Computed values

| formula | space group | functional | remark | total magnetic moment per atom [μB/atom] |
|---|---|---|---|---|
| cubic elpasolite Rb2NaLuF6 | - | GGA-PBE | - | 0.00 |
| manganese(II) selenite | Ima2 | r2SCAN+U | - | 0.00 |
| Li3Ni3In2 | I-42d | r²SCAN | - | 0.08 |
| Lu2ZrO4(SeO4) | I-4 | r²SCAN | - | 0.00 |
| RbKV2H6 | P-6m2 | r2SCANh | - | 0.00 |
| PrMn2SiC | Cmcm | GGA-PBE | 4f moments left out | 0.58 |
| FeMoO3(AsO4) | R3 | r²SCAN | - | 0.00 |
| NaIO3 | R3c | r2SCAN+rVV10 | - | 0.00 |
| NiCu3N | Pm-3m | r²SCAN | - | 0.00 |
| La2Rh2PbSn3 | Amm2 | r²SCAN | - | 0.00 |
| Pb(BF4)F | P-421m | r²SCAN | - | 0.00 |
| cesium hexachloroplatinate(IV) | Fm-3m | GGA-PBE | - | 0.00 |